First-principles data

Calculations on a neutral Y vacancy (site 1 of 2) in Y3Sc2In3N8 (C2/m) (32-atom cell, from the pure elements) with PET-OMat-S (machine-learned potential) yield a formation energy of 8.23 eV.

With r2SCAN+D3(BJ), we obtain for a neutral In-on-Cu antisite defect (In_Cu) in AgCu₄In (No. 216) (24-atom simulation cell, with respect to the elemental phases) (remark: doubtful) a formation energy of 0.29 eV.

With r2SCAN-L, we obtain for neutral interstitial Sn (Snᵢ) in PdAg₅Sn₂ (No. 156) (32-atom simulation cell, with respect to the elemental phases) (remark: doubtful: it includes the strain energy of another functional's geometry) a formation energy of 3.36 eV.

With vdW-DF2, we obtain for a neutral Sc vacancy (4-fold site) in Sc6RuCo (I4/mmm) (32-atom cell, from the pure elements) (remark: doubtful: it includes the strain energy of another functional's geometry) a formation energy of 1.61 eV.

Calculations on a neutral Mg vacancy (8-fold site) in Sr4Mg3Al (P4/mmm) (32-atom cell, from the pure elements) with r²SCAN (remark: doubtful) yield a formation energy of 0.55 eV.

With PET-OMAD-S (machine-learned potential), we obtain for a neutral Te-on-Pd antisite defect (Te_Pd) (12-fold site) in a sheet of Pd₅SnTe₂ (32-atom simulation cell, with respect to the elemental phases) a formation energy of 2.39 eV.

Calculations on a neutral Y monovacancy (V_Y) in Y₂Pd₆B (No. 225) (36-atom simulation cell, with respect to the elemental phases) with r2SCAN-L (remark: doubtful: it includes the strain energy of another functional's geometry) yield a formation energy of 2.44 eV.

Calculations on a neutral Ti monovacancy (V_Ti) (12-fold site) in ordered Hf₀.₅Ti₁.₅Cu (No. 99) (24-atom simulation cell, with respect to the elemental phases) with r²SCAN yield a formation energy of 3.02 eV.

With BLYP, we obtain for a neutral Ag monovacancy (V_Ag) in Sc₃Rh₂Ag (No. 123) (24-atom simulation cell, with respect to the elemental phases) (remark: doubtful: it includes the strain energy of another functional's geometry) a formation energy of 0.75 eV.

With PET-OMat-S (machine-learned potential), we obtain for a neutral Nb monovacancy (V_Nb) (next to 12 Co and 4 Nb) in Nb₃Co₈Al (No. 156) (36-atom simulation cell, with respect to the elemental phases) a formation energy of 2.58 eV.

Calculations on a neutral Ni-on-Ti antisite defect (Ni_Ti) in MgTiNi₄ (No. 216) (24-atom simulation cell, with respect to the elemental phases) with GGA-PBEsol yield a formation energy of 2.02 eV.

With r2SCAN+D3(BJ), we obtain for neutral interstitial S (Sᵢ) in ordered Hf₀.₅Zr₀.₅S₀.₅Se₁.₅ (No. 164) (48-atom simulation cell, with respect to the elemental phases) a formation energy of 1.01 eV.

Calculations on a neutral interstitial B atom (Bᵢ) in Ta₂WSe₄Te₂ (No. 156) (36-atom simulation cell, with respect to the elemental phases) with vdW-DF-cx (remark: doubtful: it includes the strain energy of another functional's geometry) yield a formation energy of 0.68 eV.

With BEEF-vdW, we obtain for a neutral Pd-on-Zn antisite in Pd2AuZn (P4/mmm) (32-atom cell, from the pure elements) (remark: doubtful: it includes the strain energy of another functional's geometry) a formation energy of 1.34 eV.

With PET-MAD-S 1.6 (machine-learned potential), we obtain for a neutral Sc-on-In antisite in Sc3In2Al (P4/mmm) (24-atom cell, from the pure elements) a formation energy of 0.93 eV.

Calculations on a neutral In vacancy (site 1 of 2) in Sr9In3O2 (P-3m1) (28-atom cell, from the pure elements) with vdW-DF3-opt1 (remark: doubtful: it includes the strain energy of another functional's geometry) yield a formation energy of 1.98 eV.

Calculations on a neutral In monovacancy (V_In) (4-fold site) in ordered Cd₀.₅Zn₀.₅In₂O₄ (No. 160) (28-atom simulation cell, with respect to the elemental phases) with HSE (remark: doubtful: it includes the strain energy of another functional's geometry) yield a formation energy of 8.77 eV.

Calculations on a neutral interstitial H atom (Hᵢ) in YPdAs₂ (No. 12) (32-atom simulation cell, with respect to the elemental phases) with HSE (remark: doubtful: it includes the strain energy of another functional's geometry) yield a formation energy of 0.21 eV.

With MACE-MPA-0 (machine-learned potential), we obtain for a neutral Ti-on-Pb antisite defect (Ti_Pb) (site 1 of 3) in Pb₃Hf₂TiO₉ (No. 156) (30-atom simulation cell, with respect to the elemental phases) a formation energy of -1.81 eV.

With DFT-LDA, we obtain for neutral interstitial Sn (Snᵢ) in Zr₆PdSn₂ (No. 157) (27-atom simulation cell, with respect to the elemental phases) (remark: doubtful: it includes the strain energy of another functional's geometry) a formation energy of 0.28 eV.

Calculations on a neutral Pd monovacancy (V_Pd) (11-fold site) in Pd₆Sb₂P (No. 157) (27-atom simulation cell, with respect to the elemental phases) with AM05 (remark: doubtful: it includes the strain energy of another functional's geometry) yield a formation energy of 0.73 eV.

With GGA-PBEsol, we obtain for a neutral O monovacancy (v_O) (next to 3 Mg and 3 V) in Mg₂VO₃ (No. 12) (48-atom simulation cell, with respect to the elemental phases) a formation energy of 5.18 eV.

With MS-PBEl, we obtain for a neutral Cu monovacancy (V_Cu) (11-fold site) in Ni₂Cu₇ (No. 189) (nickel-rich, 27 atoms/cell) (remark: doubtful: it includes the strain energy of another functional's geometry) a formation energy of 0.93 eV.

Calculations on a neutral Se monovacancy (V_Se) in YSeF (No. 62) (24-atom simulation cell, with respect to the elemental phases) with HSE (remark: doubtful: it includes the strain energy of another functional's geometry) yield a formation energy of 4.72 eV.

Calculations on a neutral N monovacancy (V_N) (site 1 of 3) in Ga₂Al₄N₃P₃ (No. 156) (48-atom simulation cell, with respect to the elemental phases) with mBEEF (remark: doubtful: it includes the strain energy of another functional's geometry) yield a formation energy of 4.27 eV.

Calculations on a neutral Se monovacancy (V_Se) (next to 1 Cd, 1 Hg and 2 Pb) in PbCd₂Hg₂Se₅ (No. 1) (30-atom simulation cell, with respect to the elemental phases) with r²SCAN (remark: doubtful: it includes the strain energy of another functional's geometry) yield a formation energy of 0.88 eV.

With DFT-LDA, we obtain for neutral interstitial Zr (Zrᵢ) in Na₂ZrF₆ (No. 162) (27-atom simulation cell, with respect to the elemental phases) (remark: doubtful: it includes the strain energy of another functional's geometry) a formation energy of 3.40 eV.

With OFR2, we obtain for a neutral interstitial O atom (Oᵢ) in Mg₇Au (No. 225) (gold-rich, 64 atoms/cell) (remark: doubtful: it includes the strain energy of another functional's geometry) a formation energy of -4.66 eV.

With PBEsol+D3, we obtain for a neutral Se-on-Hg antisite defect (Se_Hg) in HgSe (No. 62) (mercury-rich, 32 atoms/cell) (remark: doubtful: it includes the strain energy of another functional's geometry) a formation energy of 1.46 eV.

Calculations on a neutral Sn-on-S antisite defect (Sn_S) (4-fold site) in CaSn₂S₄ (No. 40) (28-atom simulation cell, with respect to the elemental phases) with r2SCAN+SOC yield a formation energy of 2.53 eV.

With SevenNet-l3i5 (machine-learned potential), we obtain for a neutral Ag vacancy (next to 9 Ag and 3 Cu) in Ag3Cu2 (R-3m) (35-atom cell, Ag-rich) a formation energy of 0.82 eV.

With HSE06+D3(BJ), we obtain for a neutral Te-on-Bi antisite defect (Te_Bi) in MgBi₂Te₄ (No. 166) (28-atom simulation cell, with respect to the elemental phases) (remark: doubtful: it includes the strain energy of another functional's geometry) a formation energy of 1.70 eV.